Computed values

[HSE06 (relaxed in HSE06) + transition-state theory with r²SCAN prefactors] H interstitial defect in amorphous InGaZnO4, 168-atom supercell, sample 6 (remark: a learned potential made the glass; the activation energy is too high, to judge by measurements): log10(D [cm²/s]) (q = +1, T = 100 °C) = -19.9, log10(D [cm²/s]) (q = +1, T = 200 °C) = -16.1, log10(D [cm²/s]) (q = +1, T = 300 °C) = -13.5, log10(D [cm²/s]) (q = +1, T = 400 °C) = -11.8